Q: What does scalar-relativistic r2SCAN give for a single gas-phase pair of neutral Y and Ba atoms (lowest-energy state found, with respect to the isolated atoms) (remark: not checked against measurements)?
A: The interatomic potential at 0.35 Å is 8365.4 eV, the interatomic potential at 0.4 Å is 5735.4 eV, the interatomic potential at 0.45 Å is 4113.6 eV, the interatomic potential at 0.5 Å is 3056.8 eV, the interatomic potential at 0.6 Å is 1763.7 eV and the interatomic potential at 0.7 Å is 1033.4 eV.

Task: estimate the transition-state theory on HSE06-D3(BJ)//r2SCAN+rVV10 result for (dimethylamino)trimethylsilane adsorbed on Si(100)-(2×1) with two Cl per dimer, one on each dimer atom (1.18 nm² surface unit cell, gas-phase pressure of 10 Pa) (remark: not checked against measurements).
Answer: log10 of the equilibrium fractional coverage by the intact molecule at 250 °C, ignoring reactions -8.9